| Compound | Symmetry | Theory | Result |
|---|---|---|---|
| monoclinic ordered W₀.₇₅Mo₀.₂₅Se₂ | Pm | PBE+D3(BJ) | D_calc 8.698 g/cc; mean NN distance 2.545 Å; unit-cell edge length a 5.913 Å; b 3.284 Å; lattice constant c 12.58 Å; average distance from Se to its 3 nearest neighbors 2.569 Å |
| orthorhombic SnGeSc₂Sb₂S₈ | C222 | DFT-PBEsol | D_calc 4.198 g/cc; mean NN distance 2.586 Å; unit-cell edge length a 7.590 Å; b 10.71 Å; lattice constant c 7.605 Å; average distance from Sn to its 6 nearest neighbors 2.803 Å |
| cubic Sr₂ZrPbO₆ | Fm3̄m | DFT-PBEsol | D_calc 6.496 g/cc; mean NN distance 2.240 Å; unit-cell edge length a 8.351 Å; average distance from Sr to its 12 nearest neighbors 2.953 Å |
| Al5Ga3N8 | Cm | DFT-PBE | D_calc 4.284 g/cc; mean NN distance 1.913 Å; unit-cell edge length a 10.94 Å; b 6.322 Å; lattice constant c 5.113 Å; conventional unit cell angle β 90.04 ° |
| monoclinic AlIn₃N₂P₂ | Cm | DFT-PBE | D_calc 5.006 g/cc; mean NN distance 2.182 Å; unit-cell edge length a 12.51 Å; b 7.449 Å; lattice constant c 9.071 Å; conventional unit cell angle β 133.6 ° |
| TaTi2C3 | Immm | DFT-PBEsol | D_calc 8.413 g/cc; mean NN distance 2.161 Å; unit-cell edge length a 3.079 Å; b 4.348 Å; lattice constant c 9.222 Å; average distance from Ta to its 6 nearest neighbors 2.185 Å |
| cubic Ca₆Ge₂SO | Fm3̄m | DFT-PBE | D_calc 2.905 g/cc; mean NN distance 2.624 Å; unit-cell edge length a 9.973 Å; average distance from O to its 6 nearest neighbors 2.365 Å; average distance from S to its 6 nearest neighbors 2.621 Å |
| monoclinic ordered Bi₂Se₂.₅S₀.₅ | Pm | PBE+D3(BJ) | D_calc 7.542 g/cc; mean NN distance 2.862 Å; unit-cell edge length a 7.140 Å; b 4.124 Å; lattice constant c 9.733 Å; conventional unit cell angle β 104.0 ° |
| rhombohedral Rb₄MoSeS₃ | R3m | DFT-PBE | D_calc 3.194 g/cc; mean NN distance 2.817 Å; unit-cell edge length a 9.622 Å; lattice constant c 11.92 Å; mean nearest-neighbour distance of S 2.312 Å; mean nearest-neighbour distance of Se 2.493 Å |
| monoclinic ordered Ge₀.₃₇₅Sn₀.₅Si₀.₁₂₅ | Cm | DFT-PBEsol | D_calc 5.333 g/cc; mean NN distance 2.552 Å; unit-cell edge length a 14.21 Å; b 4.301 Å; lattice constant c 7.455 Å; conventional unit cell angle β 99.85 ° |
| orthorhombic LaSc₂S₃ | Immm | DFT-PBEsol | D_calc 4.581 g/cc; mean NN distance 2.611 Å; unit-cell edge length a 3.754 Å; b 5.472 Å; lattice constant c 11.47 Å; average distance from La to its 6 nearest neighbors 2.810 Å |
| cubic AgIr₃ | Pm3̄m | DFT-PBE | D_calc 18.73 g/cc; mean NN distance 2.779 Å; unit-cell edge length a 3.930 Å; average distance from Ir to its 12 nearest neighbors 2.779 Å; average distance from Ag to its 12 nearest neighbors 2.779 Å |
| cubic Si₅C₃ | P4̄3m | DFT-PBE | D_calc 2.886 g/cc; mean NN distance 1.998 Å; unit-cell edge length a 4.665 Å; average distance from Si to its 4 nearest neighbors 2.057 Å; average distance from C to its 4 nearest neighbors 1.971 Å |
| orthorhombic SrCaCu₃O₅ | Imm2 | DFT-PBEsol | D_calc 5.657 g/cc; mean NN distance 2.041 Å; unit-cell edge length a 3.272 Å; b 3.884 Å; lattice constant c 18.40 Å; average distance from Sr to its 8 nearest neighbors 2.580 Å |
| monoclinic ScGaB₂N₄ | C2 | DFT-PBEsol | D_calc 4.672 g/cc; mean NN distance 1.694 Å; average distance from Sc to its 4 nearest neighbors 2.085 Å |
| trigonal TaVSn₂S₆TeSe | P3m1 | rVV10 | D_calc 5.189 g/cc; mean NN distance 2.569 Å; unit-cell edge length a 3.627 Å; lattice constant c 24.39 Å; average distance from Ta to its 3 nearest neighbors 2.529 Å; average distance from V to its 3 nearest neighbors 2.374 Å |